First-principles data

m-ZrO₂, defect pair of a Cl atom occupying an O lattice site and a Sr atom occupying a Zr lattice site (Cl_O–Sr_Zr), charge -1, on the O site with 3 Zr at 2.05 to 2.16 Å, atom: Sr with 6 O at 2.29 to 2.51 Å and 1 Cl at 2.75 Å, part of the defect by PBEsol ΔSCF on r2SCAN geometries (remark: such values missed their lab check, which had only other elements) -> Sr 3d core-level binding energy shift relative to substitutional Sr on the Zr site in charge state -2 0.47 eV
tetragonal SrTiO3 [I4/mcm], Na on Sr's site next to interstitial H, charge 0, atom: Sr with 1 H at 2.54 Å and 12 O at 2.62 to 2.94 Å, 2.5 Å from the defect by HSE06 ΔSCF on r2SCAN geometries (remark: such values missed their lab check, which had only other elements) -> Sr 3d core-level binding energy shift from the defect-free crystal 0.06 eV